| Formula | Symmetry | Case | Theory | Result |
|---|---|---|---|---|
| triclinic Ge₇Si₂₅ | P1 | (110)-oriented surface, top layer Ge₄Si₄, then GeSi₇, from the bulk band edges | HSE06 hybrid DFT | EA 3.95 eV |
| orthorhombic VGa₂O₄ | Imma | - | r2SCAN meta-GGA | mean atomic volume 10.4 A^3/atom |